Simulation summary

We ran AM05 on FePd2Pt (space group Pmmm) and found that its density of states within about 0.2 eV of the Fermi level is 0.968 states/eV per atom, its mean Fermi velocity is 3.195 10⁵ m/s, its spin polarisation near the Fermi level is -31.10 % and its largest spin moment on one atom is 3.101 μB.

When K2Au3 (space group Immm) (ε_biax = +3.6% in the (001) plane) is calculated with DFT (LDA), the density of states within about 0.2 eV of the Fermi level is 0.203 states/eV per atom, the energy relative to the unstrained cell is 29.11 meV/atom and the mean in-plane stress, positive in tension is 4.680 GPa.